According to r2SCAN+U+rVV10, Br8 Cs1 Fe2 K1 (space group P-1, triclinic) has a Néel transition temperature of 24 K, a magnetic transition temperature from mean-field theory (MFT) of 32 K, a paramagnetic Curie temperature θ_p of -17 K, a magnon band width of 4.1 meV, a max. magnon speed of 1.9 km/s and a minimum magnon velocity v_min of 1.4 km/s.